Computed values

| Crystal | Space group | System | Method | Result |
|---|---|---|---|---|
| Rb2GeBr4 | I4/mmm | - | PBE0 | mean atomic volume 37 Å³ per atom |
| Cr₄Ta₃ | I4/mmm | on the lattice of Ta3Nb4 | hybrid DFT (HSE06) | calculated Eg 0.0 eV |
| TbRu2CP | Cmcm | - | DFT (r2SCAN) | electronic DOS in a window of about ±0.2 eV centered on the Fermi energy 0.417 states/eV per atom; spin polarization around the Fermi energy -29.41 %; highest spin moment of any atom 5.859 μB |
| LuNbS₄ | C2/c | - | hybrid DFT (HSE06) | calculated Eg 0.9 eV |
| TlZn2I5 | C2 | - | DFT (PBEsol) | calculated Eg^dir 2.906 eV |
| BrCl₂IMn₂ | R3m | - | PBEsol+DMFT | maximum PM-phase persistent d-shell moment 4.880 μB; highest instantaneous on-site magnetic moment of the d electrons 4.892 μB |
| AgCl₆RbSi | P312 | at 4 GPa | DFT (PBEsol) | strong-absorption onset (α = 10 μm⁻¹) 4.958 eV; power reflection coefficient at 589 nm 10.62 %; n at 589 nm 1.967; extinction coefficient k at 589 nm 0.000; n at 193 nm 2.219; extinction coefficient k at 193 nm 0.341 |
| CdMnS2 | Cm | +1% biaxial strain in the (100) plane | MACE-MPA-0 (machine-learned potential) | mean atomic volume 25 Å³ per atom |
| Cl₄Rb₂S | I4/mmm | - | AM05 | bulk modulus B 10 GPa |
| HfTiGe2O8 | I-4 | +0.8% biaxial strain in the (001) plane | DFT (r2SCAN) | mean atomic volume 10 Å³ per atom |
| Co₃CrV₄ | P4/mmm | +2% biaxial strain in the (001) plane | DFT (PBEsol) | mean atomic volume 12 Å³ per atom |
| Br₄I₂Rb₂Ti | C2/m | - | DFT-LDA | ΔEf -2.0 eV per atom |
| Ga₃SbSe₆ | P2₁/m | - | r2SCAN+D3(BJ) | calculated Eg^dir 1.107 eV |
| p-chloranil (C₆Cl₄O₂) | - | +3% biaxial strain in the (001) plane | HSE06+D3 | calculated Eg 2.6 eV |
| RbSbSr | P6₃/mmc | - | DFT (PBEsol) | θD from elastic constants 198.0 K |
| AlNi₄Ru₃ | Pmmm | -1.5% biaxial strain in the (001) plane | DFT (PBEsol) | electronic DOS in a window of about ±0.2 eV centered on the Fermi energy 1.126 states/eV per atom; strain energy 5.829 meV/atom; direction-averaged in-plane stress σip (positive for tension) -5.334 GPa |
| hexagonal tantalum heminitride | P3̄1m | -1.2% uniaxial strain along [1-100] | DFT-LDA | electronic DOS in a window of about ±0.2 eV centered on the Fermi energy 0.358 states/eV per atom |
| Tm₂O₂Se (thulium oxide selenide) | P3̄m1 | - | DFT (PBEsol) | calculated Eg 0.0 eV |
| Sn₂Te₆Ti | R3̄ | R3 order with 67% unlike pairs | r2SCAN+D3(BJ) | crystal density 6.342 g/cc; average nearest-neighbour interatomic distance 2.822 Å; cell parameter a 7.185 Å; c 36.93 Å |
| Cd₂Pb₃S₈Sn₃ | Pmm2 | +1.5% uniaxial strain along [100] | SOGGA | mean atomic volume 23 Å³ per atom |
| N₂Na₂Ti | P3̄m1 | - | DFT (r2SCAN) | C33 37.18 GPa; C44 1.29 GPa; Poisson's ratio (Hill) 0.302 |
| Co₂Mn₃Ni₄Pt₃ | P2/m | - | DFT (r2SCAN) | magnetic moment 1.6 μB/atom |
| W2VSe4Te2 | P3m1 | -3% biaxial strain in the (0001) plane, other dimensions held | rVV10 | average nearest-neighbour interatomic distance 2.608 Å; shortest V nearest-neighbour distance 2.692 Å; maximum first-shell bond length around vanadium 2.695 Å |
| Co₂PtV₃ | P4/mmm | on the lattice of V3Rh2Pt | hybrid DFT (HSE06) | calculated Eg 0.0 eV |